Q: What does DFT-LDA give for CdSe in P63/mmc?
A: The density of states within about 0.2 eV of the Fermi level is 0.079 states/eV per atom.

Q: What does r2SCAN meta-GGA give for monoclinic nickel selenide (Ni$_{3}$Se$_{4}$) in C2/m (lattice fixed to that of Pd$_{3}$Se$_{4}$)?
A: The density of states within about 0.2 eV of the Fermi level is 0.699 states/eV per atom.

Task: estimate the r2SCAN meta-GGA result for orthorhombic tantalum nickel silicide (TaNiSi$_{2}$) in Cmcm.
Answer: density of states within about 0.2 eV of the Fermi level 0.442 states/eV per atom, shear modulus (Hill average) 74.71 GPa, Young's modulus (Hill average) 196.6 GPa, Poisson's ratio (Hill average) 0.316, longitudinal speed of sound in a polycrystal 5.550 km/s and transverse speed of sound in a polycrystal 2.879 km/s

Q: What does r2SCAN+D3(BJ)+SOC give for hexagonal Zr$_{6}$SiSb$_{2}$ in P$\bar{6}$2m?
A: The density of states within about 0.2 eV of the Fermi level is 0.369 states/eV per atom.

Q: What does r2SCAN meta-GGA give for trigonal Co-Al-Ga compound Co$_{2}$AlGa$_{2}$ in P$\bar{3}$m1 (lattice fixed to that of Co$_{2}$AlSi$_{2}$)?
A: The density of states within about 0.2 eV of the Fermi level is 0.688 states/eV per atom, the shear modulus (Hill average) is 100.9 GPa, the Young's modulus (Hill average) is 265.2 GPa, the elastic constant C11 is 364.6 GPa, the elastic constant C12 is 171.7 GPa and the elastic constant C13 is 129.6 GPa.

Task: estimate the vdW-DF2 result for WCo3 in P4/mmm.
Answer: density of states within about 0.2 eV of the Fermi level 1.114 states/eV per atom, spin polarisation near the Fermi level -43.30 % and largest spin moment on one atom 1.747 μB

Q: What does HSE12s give for XA-type Fe$_{2}$CoSi (under biaxial strain of +3% in the (001) plane, other dimensions fixed) (remark: doubtful: the run may have ended in a false, metastable or unconverged electronic or spin state)?
A: The density of states within about 0.2 eV of the Fermi level is 0.413 states/eV per atom, the spin polarisation near the Fermi level is -53.73 % and the largest spin moment on one atom is 3.237 μB.

Task: estimate the HSE12s result for orthorhombic hafnium palladium nitride (Hf$_{2}$PdN) in Cmcm.
Answer: density of states within about 0.2 eV of the Fermi level 0.538 states/eV per atom

Q: What does HSE06 hybrid DFT give for YAgAl in Imm2?
A: The density of states within about 0.2 eV of the Fermi level is 0.360 states/eV per atom, the shear modulus (Hill average) is 46.93 GPa, the Young's modulus (Hill average) is 117.1 GPa, the Poisson's ratio (Hill average) is 0.247, the longitudinal speed of sound in a polycrystal is 4.950 km/s and the transverse speed of sound in a polycrystal is 2.867 km/s.

Q: What does DFT-LDA give for tetragonal Sc-Co-Cu compound Sc$_{4}$CoCu$_{3}$ in P4/mmm (under biaxial strain of -3.6% in the (001) plane, other dimensions fixed)?
A: The density of states within about 0.2 eV of the Fermi level is 0.762 states/eV per atom and the mean in-plane stress, positive in tension is -10.55 GPa.

Task: estimate the BEEF-vdW result for tetragonal Sc-Fe-Pd compound Sc$_{4}$FePd in P4/mmm.
Answer: density of states within about 0.2 eV of the Fermi level 0.921 states/eV per atom

Q: What does EV93 give for BiInSb2Te6 in Imm2 (+1.2% shear strain between [001] and [010])?
A: The density of states within about 0.2 eV of the Fermi level is 0.459 states/eV per atom.

Task: estimate the DFT (PBEsol) result for monoclinic Ga$_{4}$STe$_{5}$ in C2/m.
Answer: density of states within about 0.2 eV of the Fermi level 0.393 states/eV per atom

Task: estimate the DFT (PBEsol) result for VRu2TiN4 in P3m1.
Answer: density of states within about 0.2 eV of the Fermi level 0.446 states/eV per atom

Task: estimate the r2SCAN meta-GGA result for orthorhombic V$_{2}$MoCoIr$_{2}$Si$_{3}$ in Amm2.
Answer: density of states within about 0.2 eV of the Fermi level 0.415 states/eV per atom, spin polarisation near the Fermi level -9.35 % and largest spin moment on one atom 1.569 μB

Q: What does LAK give for monoclinic Ge$_{3}$Si$_{4}$C$_{3}$ in Cm?
A: The density of states within about 0.2 eV of the Fermi level is 0.075 states/eV per atom.

Task: estimate the SOGGA result for Mo2IrPt5 in Amm2 (-2% biaxial strain in the (001) plane).
Answer: density of states within about 0.2 eV of the Fermi level 0.881 states/eV per atom, energy relative to the unstrained cell 21.35 meV/atom and mean in-plane stress, positive in tension -11.72 GPa

Task: estimate the WC result for UAs in Pm-3m.
Answer: density of states within about 0.2 eV of the Fermi level 2.288 states/eV per atom, mean Fermi velocity 1.403 10⁵ m/s, spin polarisation near the Fermi level 80.60 % and largest spin moment on one atom 2.231 μB
In experiments on UAs (NaCl type, Fm-3m), the ordered moment is 2.1 μB (for U, type f1 magnetic phase, neutron diffraction).

Q: What does DFT (PBEsol) give for tetragonal tantalum niobium cobalt silicide (TaNbCo$_{2}$Si$_{4}$) in P$\bar{4}$m2?
A: The density of states within about 0.2 eV of the Fermi level is 0.798 states/eV per atom.

Q: What does DFT-LDA give for tetragonal Mn-Fe-Al compound Mn$_{3}$FeAl$_{4}$ in P4/mmm?
A: The density of states within about 0.2 eV of the Fermi level is 0.794 states/eV per atom, the spin polarisation near the Fermi level is -55.47 % and the largest spin moment on one atom is 1.890 μB.

Q: What does r2SCAN+D3(BJ)-ATM+SOC give for cubic Rh-Li compound Rh$_{7}$Li in Fm$\bar{3}$m?
A: The density of states within about 0.2 eV of the Fermi level is 1.080 states/eV per atom.

Task: estimate the r2SCAN+rVV10 result for tetragonal O in I4/mmm (under a pressure of 4 GPa, initially Fmmm) (remark: doubtful: the cell's symmetry or starting geometry may have kept it from a lower structure).
Answer: density of states within about 0.2 eV of the Fermi level 0.349 states/eV per atom, mean Fermi velocity 6.093 10⁵ m/s and enthalpy relative to the I4/mmm structure 0.000 meV/atom

Task: estimate the HSE06 hybrid DFT result for rhombohedral tin zinc sulfide (Sn$_{3}$ZnS$_{4}$) in R$\bar{3}$m.
Answer: density of states within about 0.2 eV of the Fermi level 0.032 states/eV per atom

Q: What does PBEsol+D3 give for CsCl-type PbS (at a pressure of 3 GPa)?
A: The density of states within about 0.2 eV of the Fermi level is 0.395 states/eV per atom and the mean Fermi velocity is 5.827 10⁵ m/s.

Q: What does r2SCAN+rVV10 give for MoOs3 in Pmmn (on the lattice of CrOs3)?
A: The density of states within about 0.2 eV of the Fermi level is 0.689 states/eV per atom.

Task: estimate the DFT-LDA result for tetragonal Nb-Co-Al compound Nb$_{2}$Co$_{3}$Al in P4/mmm.
Answer: density of states within about 0.2 eV of the Fermi level 0.895 states/eV per atom

Q: What does r2SCAN meta-GGA give for tetragonal Zr-W-Zn compound Zr$_{5}$WZn$_{2}$ in I4/mmm (under biaxial strain of -2% in the (110) plane)?
A: The density of states within about 0.2 eV of the Fermi level is 1.052 states/eV per atom, the energy relative to the unstrained cell is 0.782 meV/atom and the mean in-plane stress, positive in tension is -0.614 GPa.

Q: What does MS2 give for Sb2O2Se in Immm (at 2 GPa)?
A: The density of states within about 0.2 eV of the Fermi level is 0.093 states/eV per atom.

Task: estimate the WC result for tetragonal Ca-Cr-Rh compound CaCrRh$_{2}$ in P4/mmm.
Answer: density of states within about 0.2 eV of the Fermi level 0.793 states/eV per atom, mean Fermi velocity 3.153 10⁵ m/s, spin polarisation near the Fermi level 35.79 % and largest spin moment on one atom 1.814 μB

Task: estimate the r2SCAN+SOC result for tetragonal Ti-Nb-W-Ru compound Ti$_{2}$Nb$_{2}$WRu$_{3}$ in P4mm.
Answer: density of states within about 0.2 eV of the Fermi level 0.482 states/eV per atom

Task: estimate the DFT-LDA result for rhombohedral ruthenium zirconium vanadium nitride (RuZrVN$_{2}$) in R3m (lattice fixed to that of RuZrNbN$_{2}$).
Answer: density of states within about 0.2 eV of the Fermi level 0.660 states/eV per atom, spin polarisation near the Fermi level 5.06 % and largest spin moment on one atom 0.993 μB

Task: estimate the r2SCAN meta-GGA result for monoclinic Fe-Pt-Ni compound FePtNi$_{4}$ in C2/m.
Answer: density of states within about 0.2 eV of the Fermi level 0.638 states/eV per atom, spin polarisation near the Fermi level -55.63 % and largest spin moment on one atom 3.147 μB